Calculated properties

The reaction MoOCl4 → MoOCl3* + Cl* on Ge(100)-(2×1):H with one H per dimer atom (simulation cell cross-section 1.28 nm²) was studied in r2SCAN+rVV10 (remark: the saddle may be that of another motion), where its Mo-Ge distance at the transition state (a bond that the reaction forms) equals 3.45 Å, its Cl-Ge distance at the transition state (a bond that the reaction forms) equals 2.35 Å, its Mo-Cl distance at the transition state (a bond that the reaction breaks) equals 3.73 Å and its lower bound on the transition state's imaginary frequency equals 16 cm-1.